compound  space group  case  theory  remark  ΔE_B(As 3d) relative to As_C (q = +1) [eV]
C  Fd-3m  As on C's site next to Mg on C's site, charge -1, atom: As with 3 C at 1.82 Å and 1 Mg at 2.16 Å, part of the defect  PBEsol ΔSCF on r2SCAN geometries  such values missed their lab check; one k-point can split like atoms by about 0.3 eV  -4.20